a free-standing (110) film of 6 cation layers cut from tetragonal (P42/nmc) HfO2, indexed on a 3.6 × 3.6 × 5.2 Å cell, with 2 NH3 taken up on each face per 26 Å² cell by r2SCAN on r2SCAN+rVV10 geometries (remark: not checked against measurements; the film left that phase as it relaxed, and what it became depends on the search; the phase may yet survive in DFT; the bare film was held to its symmetry) -> adsorption energy per NH$_{3}$ relative to the bare film (negative if favorable) -1.389 eV
T-phase (P42/nmc) ZrO$_{2}$ (001) film with 6 layers of metal ions and vacuum on both sides, H$_{2}$O adsorbed on both surfaces at 2 per 26 Å² each, indexed to lattice parameters 3.6, 3.6 and 5.2 Å by one-shot HSE06 on r2SCAN+rVV10 orbitals and geometries (remark: the same calculation in r2SCAN+rVV10 missed its lab check; the film left that phase as it relaxed, and what it became depends on the search) -> adsorption energy per H$_{2}$O relative to the bare film (negative if favorable) -1.230 eV